DFT results

We ran PBE on ordered Mg0.25Zn0.75O (11-20) (space group P3m1) (film thickness 6.6 Å) and found that its ionization energy is 5.9 eV.